Calculated properties

| compound | space group | theory | elastic shear modulus [GPa] | modulus of elasticity [GPa] |
|---|---|---|---|---|
| AcVO4 | P21/c, no. 14 | r²SCAN+rVV10 | 43 | 112 |
| CrTiO4 | P21/c, no. 14 | r²SCAN+U | 116 | 299 |